Computed values

near-interface C dangling bond with three Si neighbours in SiO2 on the polar 4H-SiC surfaces, 0.8 Å into the 4H-SiC from interface 2, the C face, (000-1), of 4H-SiC against SiO2, total charge +1, reaction: among the atoms of C-H + H on an anion, a step that breaks O-H and forms C-H by r2SCAN + harmonic transition-state theory (remark: one path at one site in one model; a more direct path may be much lower; only H's modes are counted; no tunnelling; the same calculation in HSE06 missed its lab check) -> reverse H/D kinetic isotope effect at 125 °C 3.0, reverse H/D kinetic isotope effect at 400 °C 2.0
the aqueous cleavage of the Si-Si bond of SiH2-Si on an edge of a ten-atom cage cut from silicon and capped with H, as on a (100) face (a cluster model of silicon) by acid hydrolysis with H3O⁺, 3 further explicit waters, etchant at 1 mol/L, direct path with no adduct by ωB97M-V/SMD//B3LYP-D4 (remark: this method missed its lab check; probably too high, as the hydronium must stay beside the bond) -> ΔG of the reactant complex vs. separated reactants (25 °C) 33.9 kJ/mol, free energy of activation (ΔG‡) measured from the separate reactants for Si-Si bond rupture accompanied by Si-O bond formation and 2 hydrogen transfers at 25 °C 170.2 kJ/mol, relative Gibbs energy of the post-reaction complex (25 °C, separated reactants as zero) 5.6 kJ/mol
boron monoarsenide (F-43m), [100] tensile test under a steady hydrostatic tensile preload of 2 GPa, otherwise free to deform, stress and strain zeroed after preloading by DFT-r2SCAN -> B-As bond length (most elongated bond of this type) under a tensile strain of 27.5% 2.283 Å, B-As bond length (most elongated bond of this type) under a tensile strain of 30% 2.304 Å, B-As bond length (most elongated bond of this type) under a tensile strain of 32.5% 2.326 Å, B-As bond length (most elongated bond of this type) under a tensile strain of 35% 2.347 Å, B-As bond length (most elongated bond of this type) under a tensile strain of 37.5% 2.367 Å
clean InP(110), reaction Sb(CH3)3(g) → Sb(CH3)2* + CH3* (dissociative adsorption; Sb(CH3)2 goes to the P atom and CH3 to the In atom) at two top atoms that face each other across a trough (bare In and bare P), 1.47 nm² cell by r2SCAN+rVV10 -> length of the newly formed Sb–P bond in the product 2.55 Å, length of the newly formed C–In bond in the product 2.18 Å
initially bare Ir(111), after adsorbing 1.3 O per nm², 0.76 nm² cell by r2SCAN+rVV10 -> number of back bonds broken in the simulation cell 0
the gas-phase reaction Al(CH3CH(CH3)O)(CH3)2 + Si(NH2)(OSiH3)3 → Al(CH3CH(CH3)O)(CH3)(NH2) + Si(CH3)(OSiH3)3, second reactant: a molecular model of an amino group on oxide; surface modeled: silicon oxynitride by transition-state theory with Eckart tunneling on r2SCAN-D4//ωB97X-D3(BJ) (remark: not checked against measurements) -> log10 rate constant (cm3 molecule-1 s-1, 100 °C, high-P limit) -22.9, log10 rate constant (cm3 molecule-1 s-1, 200 °C, high-P limit) -22.2, log10 rate constant (cm3 molecule-1 s-1, 300 °C, high-P limit) -21.6, log10 rate constant (cm3 molecule-1 s-1, 400 °C, high-P limit) -21.2
Ge(100)-(2×1):H,OH with one of each on every dimer and all OH along the same edge of the row, Cl atom (in Cl3Zr; bonded to Zr; one of 3 alike) of the adsorbed product of the step O-H* + ZrCl4 → O-ZrCl3* + HCl, adsorbed at a surface density of 0.78 × 10¹⁴ per cm² by r2SCAN+rVV10 (remark: the product may have lower forms) -> d_Cl-Zr 2.44 Å, perpendicular height above the outermost heavy atom of the adsorbate-free substrate -0.2 Å
iridium monosilicide (Pnma), Mn diffusing by the vacancy mechanism, Ir sublattice, paired with V_Ir, lattice parameters b < a < c by DFT-r2SCAN -> Bader charge on Mn in the most stable configuration 0.69 e, magnetic moment of Mn in the lowest-energy state 3.29 μB, defect relaxation volume in the ground state -3.9 Å3, closest Mn-Si contact in the lowest-energy structure 2.46 Å, closest Mn-Ir contact in the lowest-energy structure 2.75 Å
step (CH3)2NNH2* → CH3N(CH2)NH2* + H* on hfac-precovered Ru(0001) (1.3 hfac/nm²), 1.59 nm² cell, hfac: hexafluoroacetylacetonate by rev-vdW-DF2 (remark: this method missed its lab check on clean surfaces' barriers; any barrier to entering the layer is left out) -> transition-state level on the energy profile, with the gas-phase reactant as zero -1.93 eV
indium gallium zinc oxide (P2/m), O self-interstitial neighboring W replacing In, cation-ordered structure, In site coordinated by 6 O, average distance 2.19 Å, total magnetic moment 1 μB for q = +2 and 0 μB for q = +1, metastable configuration for q = +1 by DD-r2SCAN + one-dimensional multiphonon theory with HSE06 coupling (remark: one charge is never the lowest (negative U); other routes probably dominate; such values missed their lab check badly, and real capture can be far faster) -> σn(T = 300 K) for direct multiphonon capture of an electron at a defect of charge +2 1.7e-17 cm²
pristine Mo(110), band of the skeletal bend at CH bonded to two C and Co (mixed with the antisymmetric Co-C stretch of CH bonded to two C and Co; 2 modes per cell) at the reacting site after the step CoCp(CO)2 → Co(C5H5)(CO)* + CO*, 1.1 nm² supercell by r2SCAN+rVV10 (remark: not checked against measurements; the product may have lower forms) -> IR intensity per cell from the dynamic dipole normal to the surface 2.2 km/mol
3C-carborundum (F-43m), Ag replacing Si, net spin moment: 2 μB for charge +1, 3 μB for charge 0 by HISS -> mass-weighted lattice relaxation ΔQ between the +1 and 0 charge states 0.65 amu^½ Å, maximum ionic displacement between the +1 and 0 charge states 0.04 Å
Al2O3(1-102) (α phase, hydroxylated, terminal OH: 4.1 nm⁻², bridging OH: 4.1 nm⁻²), intact adsorbed acetic acid, adsorbed at a surface density of 0.82 × 10¹⁴ per cm² by r2SCAN on r2SCAN+rVV10 geometries (remark: a bond of the surface opens) -> adsorbate-induced VL shift vs. the surface before adsorption -0.40 eV
additional silicon atom in the amorphous Ta2N matrix, initially placed in the largest voids and relaxed, averaged over sites by RPBE on r2SCAN geometries (remark: not checked against measurements; a learned potential made the glass; the glass settled further at some sites; an estimate, as the glass settled further at some sites) -> solution energy referenced to bulk Si -0.26 eV
α-cristobalite SiO2(101) surface with 4.9 single silanol groups per nm², band of the Hf-N stretch of NH2 bonded to Hf (mixed with the motion of the slab's own bonds; one mode per cell) at the reacting site after the step O-HfCl3* + NH3 → O-HfCl2(NH2)* + HCl (earlier: HfCl4 binds at O-H and loses Cl as HCl), 1.6 nm² supercell by DFT-PBEsol (remark: such values missed their lab check in r2SCAN+rVV10; another conformer than in r2SCAN+rVV10; the product may have lower forms; less sure, as it couples to atoms that were held) -> harmonic frequency 581 cm⁻¹
gallium mononitride, Mn replacing Ga neighboring Al replacing Ga, charge +1, spin 3/2, about C1 symmetry, nucleus: Ga with 4 N at 1.94 to 2.00 Å, 3.2 Å from the atom with the most spin by DFT-HSE06 (remark: the isotropic part lacks core polarization) -> smallest-magnitude principal value of the ⁶⁹Ga hyperfine tensor 24.9 MHz, ⁶⁹Ga A-tensor eigenvalue of intermediate magnitude 25.2 MHz, largest-magnitude principal value of the ⁶⁹Ga hyperfine tensor 29.1 MHz
gas-phase reaction Ga(CF3)Cl2 → Ga(CF3)Cl + Cl by a collision-limit estimate on CCSD(T)//PBE0-D3(BJ) (remark: not checked against measurements) -> upper-bound log10 k(p→∞) at 200 °C, with k in s⁻¹ -28.2, upper-bound log10 k(p→∞) at 300 °C, with k in s⁻¹ -20.2, upper-bound log10 k(p→∞) at 400 °C, with k in s⁻¹ -14.7
the aqueous cleavage of the Sn-O bond of Sn(CH3)(OH)2-OSn(OH)2CH3 (a cluster model of a tin-oxo resist) by HCl, 3 further explicit waters, etchant at 1 mol/L, its parts already together, a path on which the metal first binds the new group by ωB97M-V/C-PCM//B3LYP-D4 (remark: this method missed its lab check; includes the metal's uptake of water; the metal may hold too few waters; forms with a further bridge, which can be much lower, were left out) -> ΔG of the reactant complex vs. separated reactants (25 °C) -67.3 kJ/mol, G(TS1) − G(separated reactants) for Sn–Cl formation at 25 °C -51.6 kJ/mol
gaseous SiH3Br, name: bromosilane by G0W0@ωB97X-D3(BJ)//ωB97X-D3(BJ) -> negative of the energy of occupied level 1 relative to vacuum, counted from the highest, degenerate levels grouped 11.0 eV, negative of the energy of occupied level 2 relative to vacuum, counted from the highest, degenerate levels grouped 13.0 eV, negative of the energy of occupied level 3 relative to vacuum, counted from the highest, degenerate levels grouped 13.6 eV, negative of the energy of occupied level 4 relative to vacuum, counted from the highest, degenerate levels grouped 18.5 eV
InAs (F-43m) with F on 3.12% of the As sites (5.6×10²⁰ cm⁻³), periodic array of neutral dopants, at the undoped r2SCAN+rVV10 lattice, site symmetry mm2, no spin-orbit coupling by LAK on r2SCAN geometries (remark: not checked against measurements; one dopant per cell can't show mixed charge states) -> host-band free-carrier density normalised to the dopant density 0.00
indium zinc oxide (amorphous, 2 In per 1 Zn), O atom (bonded to 3 In and 1 Zn; 3.65 Å from the defect) at an O vacancy holding two H (charge +2; as one H on metal and a hydroxyl; the missing O was bonded to 1 In and 2 Zn; nearest metals Zn at 1.7 Å, In at 2.1 Å, Zn at 2.5 Å, In at 3.4 Å and In at 3.5 Å) by DFT-r2SCAN (remark: not checked against measurements; a learned potential made the glass; without the cell's charged background, about 0.2 eV higher per unit of positive charge; with the core hole its sign may differ) -> O 1s binding energy shift without final-state effects, relative to the O average in the defect-free film 0.41 eV, defect-induced initial-state shift in the O 1s binding energy of the same atom 0.02 eV
non-crystalline In–Ga–Zn oxide with [In]:[Ga]:[Zn] = 5:1:6, Zn atom (bonded to 4 O; 3.41 Å from the defect) at an O vacancy (charge +2; the missing O was bonded to 3 In and 1 Ga; nearest metals In at 2.4 Å, In at 2.5 Å, Ga at 2.6 Å, In at 2.8 Å and Zn at 3.4 Å) by DFT-r2SCAN (remark: such values missed their lab check; a learned potential made the glass) -> ⁶⁷Zn quadrupole coupling constant (C_Q) 16.9 MHz, electric field gradient asymmetry parameter 0.01
interstitial F in the Cu(100) subsurface, F: 1.7 at./nm², strongest-binding site 2.15–4.3 Å deep by rev-vdW-DF2 -> vertical position of F above the clean surface's outermost atoms -3.00 Å, r(F–nearest Cu) 1.99 Å, Bader charge on F -0.76 e
gallium zinc oxide (amorphous, 1 Ga per 2 Zn), mean spectrum of 56 random O atoms, no defects present, broadening width 1 eV, energy scale anchored to the peak measured in ZnO by r2SCAN with half a core hole (remark: such values missed their lab check; a learned potential made the glass) -> O K-edge XANES onset energy at σ = 0.25 Mb 532.37 eV, O K-edge absorption centroid position in the 528–548 eV window 539.03 eV, position of the only O K-edge absorption peak 536.9 eV
atomic H adsorbed on Si-terminated MnP-type RhSi(011) (axes b < a < c) precovered with 4.4 PF3 per nm², 1.58 nm² surface supercell by rev-vdW-DF2 -> nearest-neighbour H_ads–Si_surf distance 1.50 Å
extra Rb atom in porous organosilicate glass (SiCOH) with two methyl groups to three Si, charge state +1, averaged over cells by DFT-r2SCAN (remark: the glass is a bond-switching model) -> q_Bader(Rb) at the starting point of migration 0.93 e, net spin moment at the initial site of the migration path 0.0 μB, Rb nearest-neighbor distance before migration 2.94 Å, lattice strain energy of the amorphous network before the migration jump 0.30 eV
tungsten silicide (I4/mmm), Si self-interstitial, lowest-energy non-dumbbell interstitial found, in an open site by r2SCAN + dilute-defect thermodynamics (remark: not checked against measurements; may not be converged with the cell's size) -> apparent defect formation energy at 300 °C, stoichiometric composition 5.94 eV, E_f^eff (300 °C, 0.2 at.% excess Si) 4.93 eV, E_f^eff (300 °C, 0.2 at.% excess W) 7.68 eV
Pca2₁ HfO2 with 6.25% Tb on cation sites, compensated by vacancies on 1.56% of O sites, all stresses relaxed to zero, one SQS model Hf30Tb2O63, homogeneous (not domain-wall) switching with polar and spacer layers swapped by r2SCAN+rVV10 (remark: this method missed its lab check; another path to the same state is lower; real films switch at far lower fields) -> intrinsic coercive field from max. dE/dP along the path, forward switching 17.1 MV/cm, theoretical intrinsic coercivity from the steepest slope of the polarization-reversal path, backward 14.5 MV/cm
gaseous SbH2, name: antimony dihydride by binary-encounter-Bethe (BEB) theory on G0W0 levels//ωB97X-D3(BJ) (remark: this method missed its lab check) -> peak electron-impact total ionization cross section (TICS) 6.12 Å²
CH2C(C)CH2 adsorbed on Al-terminated NiAl(100) by rev-vdW-DF2 (remark: this method missed its lab check) -> ΔE_form (ref. CH4(g) and H2(g)) 3.04 eV
clean platinum (111) surface, ordered monolayer of the phosphonic acid C11H26NO3P (R-PO(OH)2 → RPO3H* + ½ H2, R = 11-aminoundecyl), packing density 5 molecules/nm², 1 per supercell by rev-vdW-DF2 (remark: includes a rearrangement of the surface) -> n(gauche) for the tail bonds 0 per cell, average number of molecule–surface bonds 2 per molecule, bond length ⟨r(O_mol–Pt_surf)⟩ 2.17 Å
Ru2Si (Pnma), freestanding NW (wire axis ∥ [001], D = 0.58 nm), 15 atoms/cell, cell formula Ru10Si5 by RPBE on rescaled r2SCAN geometries (remark: partly reconstructed from the ideal cut; functionals differ widely on its moments) -> Fermi-level DOS per atom 0.833 states/(eV atom)